Computed values

r2SCAN+rVV10 run on Sr3AsP2 (P-62m) finished: ΔE_hull = 10 meV per atom, cohesive energy = 3.93 eV/atom, crystal density = 3.82 g/cc
DFT (r2SCAN) run on La₂Ga₃Ge (No. 187) finished: crystal density = 6.58 g/cc
r2SCAN+rVV10 run on C₁₂H₁₂CuN₂O₆ (No. 9) finished: 11 component of the elastic stiffness tensor in Voigt notation = 29.1 GPa, 12 component of the elastic stiffness tensor in Voigt notation = 26.9 GPa, 13 component of the elastic stiffness tensor in Voigt notation = 26.7 GPa, 22 component of the elastic stiffness tensor in Voigt notation = 78.1 GPa, 23 component of the elastic stiffness tensor in Voigt notation = 49.3 GPa, 33 component of the elastic stiffness tensor in Voigt notation = 47.1 GPa
DFT (r2SCAN) run on Zr₈Cu (No. 139) finished: Zr 4d orbital occupancy per atom = 3.1, zirconium 4d band centre (filled states only, Fermi level at zero) = -1.37 eV, Cu 3d orbital occupancy per atom = 9.7, copper 3d band centre (filled states only, Fermi level at zero) = -2.76 eV
r2SCAN+rVV10 shifted to the HSE06 gap run on Na₂LiZnBr₅ (No. 36) finished: refractive index n (λ → ∞) = 1.80, electronic part of the relative permittivity (ε_el) = 3.25, refractive index at a wavelength of 589 nm = 1.84, birefringence Δn at long wavelengths = 0.021, Δn(589 nm) = 0.023, constringence = 33
DFT (r2SCAN) run on Mg₈RhIr₂ (No. 71) finished: absorptive part of the interband relative permittivity at 3 eV = 11, absorptive part of the interband relative permittivity at 5 eV = 3.7
hybrid DFT (HSE06) run on KTlZrS3 (P21/m) finished: calculated electronic band gap = 1.69 eV
DFT (r2SCAN) run on BaNb₃O₇N (No. 8) finished: mean atoms-in-molecules (AIM) charge on Ba = 1.64 e, mean atoms-in-molecules (AIM) charge on Nb = 2.76 e, mean atoms-in-molecules (AIM) charge on O = -1.22 e, mean atoms-in-molecules (AIM) charge on N = -1.38 e